DFT results

DFT-r2SCAN run on CsRbIrCl4Br2 [I-4m2], +3.6% equibiaxial strain in (001), other strain components zero finished: mean density of states in a window of roughly ±0.2 eV centred on EF = 0.644 states/eV per atom, spin polarization ratio near the Fermi energy = -95.27 %, max. atomic spin moment ms = 0.569 μ_B, strain energy per atom = 6.588 meV per atom, average of the two in-plane principal stresses (tension taken as positive) = 0.877 GPa
DFT-PBEsol run on CrFe5Al2 [I4/mmm], -2.4% [001] uniaxial strain finished: mean density of states in a window of roughly ±0.2 eV centred on EF = 0.866 states/eV per atom, spin polarization ratio near the Fermi energy = 40.31 %, max. atomic spin moment ms = 2.240 μ_B, E_MAE (easy axis > 0) = -0.008 meV per atom, MAE per unit volume (positive for easy-axis anisotropy) = -0.118 MJ/m³, orbital magnetic moment of the most magnetic element = 0.020 μ_B
DFT-r2SCAN run on VPt2Ge [I4/mmm], with the lattice vectors of VNi2Ge finished: mean density of states in a window of roughly ±0.2 eV centred on EF = 0.472 states/eV per atom, average Fermi velocity = 4.277 10⁵ m/s, spin polarization ratio near the Fermi energy = 13.80 %, max. atomic spin moment ms = 1.300 μ_B
TM run on YZr2Rh4Zn [R-3m] finished: mean density of states in a window of roughly ±0.2 eV centred on EF = 0.710 states/eV per atom
N12 run on Ti2ZnO [Cmcm] finished: mean density of states in a window of roughly ±0.2 eV centred on EF = 0.768 states/eV per atom
DFT-r2SCAN run on TiSnTaS6 [P3m1] finished: mean density of states in a window of roughly ±0.2 eV centred on EF = 0.304 states/eV per atom
optB88-vdW run on CuZnGa2 [Cmcm], -3% biaxial strain in the (010) plane finished: mean density of states in a window of roughly ±0.2 eV centred on EF = 0.260 states/eV per atom
rev-vdW-DF2 run on CdSiN2 [P-6m2] finished: mean density of states in a window of roughly ±0.2 eV centred on EF = 0.527 states/eV per atom, average Fermi velocity = 3.468 10⁵ m/s
HISS run on NiCo4Ge2 [R-3m] finished: mean density of states in a window of roughly ±0.2 eV centred on EF = 0.290 states/eV per atom, spin polarization ratio near the Fermi energy = -19.87 %, max. atomic spin moment ms = 1.843 μ_B
DFT-r2SCAN run on Ag4Au5Zn [P2/m], +1% axial strain along [100] at fixed cross-section finished: mean density of states in a window of roughly ±0.2 eV centred on EF = 0.264 states/eV per atom
DFT-PBEsol run on Ba4Zn3Al [Pmm2], +0.75% shear strain between [100] and [001] finished: mean density of states in a window of roughly ±0.2 eV centred on EF = 0.782 states/eV per atom, strain energy per atom = 0.041 meV per atom, shear stress σs = 0.053 GPa
DFT-r2SCAN run on Ba2SnBi2 [Ibam], with the lattice vectors of Ba2ZnBi2 finished: mean density of states in a window of roughly ±0.2 eV centred on EF = 0.466 states/eV per atom
LAK run on Ni3AgSn2Sb [Cm], at p = 16 GPa finished: mean density of states in a window of roughly ±0.2 eV centred on EF = 0.345 states/eV per atom
LDA (VWN) run on Hg2ZnSe3 [P-3m1] finished: mean density of states in a window of roughly ±0.2 eV centred on EF = 0.479 states/eV per atom
PBEsol+SOC run on Ni7Ge [P-6m2], under biaxial strain of +3.6% in the (0001) plane finished: mean density of states in a window of roughly ±0.2 eV centred on EF = 1.582 states/eV per atom, max. atomic spin moment ms = 0.624 μ_B, largest orbital moment magnitude on any atom = 0.079 μ_B
rev-vdW-DF2 run on Ti3Sn [Pm-3m], under biaxial strain of +2.4% in the (110) plane finished: mean density of states in a window of roughly ±0.2 eV centred on EF = 1.555 states/eV per atom, average Fermi velocity = 1.777 10⁵ m/s, strain energy per atom = 13.30 meV per atom, average of the two in-plane principal stresses (tension taken as positive) = 5.186 GPa
LAK run on Sr2MnReO6 [Fm-3m], at p = 4 GPa (remark: doubtful) finished: mean density of states in a window of roughly ±0.2 eV centred on EF = 0.406 states/eV per atom, spin polarization ratio near the Fermi energy = -28.66 %, max. atomic spin moment ms = 3.539 μ_B
HSE12s run on NiAs-type niobium monosulfide [P63/mmc], at p = 5 GPa finished: mean density of states in a window of roughly ±0.2 eV centred on EF = 0.524 states/eV per atom, average Fermi velocity = 6.799 10⁵ m/s
rMS-RPBEl run on RhTi7 [Fm-3m] (remark: doubtful: the average over energy may be far from the value at the Fermi level itself, and can even change the other way) finished: mean density of states in a window of roughly ±0.2 eV centred on EF = 1.738 states/eV per atom
DFT-PBEsol run on Hf3Ga2 [P4/mbm], under biaxial strain of +3% in the (001) plane finished: mean density of states in a window of roughly ±0.2 eV centred on EF = 0.904 states/eV per atom, average of the two in-plane principal stresses (tension taken as positive) = 2.026 GPa
DFT-r2SCAN run on Sc4PtCdAlGa [R3m] finished: mean density of states in a window of roughly ±0.2 eV centred on EF = 0.456 states/eV per atom
DFT-HSE06 run on rock-salt ScSe [Fm-3m] finished: mean density of states in a window of roughly ±0.2 eV centred on EF = 0.469 states/eV per atom, average Fermi velocity = 8.727 10⁵ m/s
DFT-r2SCAN run on PtRhCo8 [P4/m], +3% biaxial strain in the (001) plane, other dimensions held finished: mean density of states in a window of roughly ±0.2 eV centred on EF = 0.826 states/eV per atom, spin polarization ratio near the Fermi energy = -66.44 %, max. atomic spin moment ms = 2.040 μ_B, average of the two in-plane principal stresses (tension taken as positive) = 10.76 GPa
vdW-DF-cx run on TaLi5Zn4 [P4/mmm] (remark: doubtful) finished: mean density of states in a window of roughly ±0.2 eV centred on EF = 0.465 states/eV per atom